Computed values

Q: What does r2SCAN on HSE06 geometries give for substitutional Pt on the Si site (Pt_Si) in beta-Si3N4 (charge +1, spin 1/2, about Cs symmetry, nucleus: N with 2 Si at 1.74 Å and 1 Pt at 1.84 Å, 1.84 Å from the atom with the most spin)?
A: The quadrupolar coupling constant CQ for nitrogen-14 is -1.44 MHz and the ∫(ρ↑ − ρ↓) dV over the atom's Voronoi cell is 0.088 electrons.

Task: estimate the r2SCAN on HSE06 geometries result for an Al–N defect pair (Al_Ga–N_i) in wurtzite GaN (space group P63mc) (charge 0, spin 1/2, about C1 symmetry, nucleus: N with 1 N at 1.36 Å, 1 Al at 1.85 Å and 1 Ga at 1.86 Å, part of the defect and with the most spin).
Answer: quadrupolar coupling constant CQ for nitrogen-14 -4.15 MHz and ∫(ρ↑ − ρ↓) dV over the atom's Voronoi cell 0.558 electrons

Task: estimate the r2SCAN on HSE06 geometries result for substitutional Cu on the Si site (Cu_Si) in Si2N2O (space group Cmc21) (charge -2, spin 1/2, about C1 symmetry, nucleus: N with 2 Si at 1.65 Å and 1 Cu at 1.96 Å, 1.96 Å from the atom with the most spin).
Answer: quadrupolar coupling constant CQ for nitrogen-14 -1.61 MHz and ∫(ρ↑ − ρ↓) dV over the atom's Voronoi cell 0.079 electrons

Task: estimate the DD-PBE0 on HSE06 geometries result for interstitial C (C_i) in 2H-AlN (charge +1, spin 1/2, about Cs symmetry, nucleus: N with 4 Al at 1.86 to 1.91 Å, 3.73 Å from the atom with the most spin, mean of 2 alike) (remark: the sign means little, as η is near 1).
Answer: quadrupolar coupling constant CQ for nitrogen-14 0.38 MHz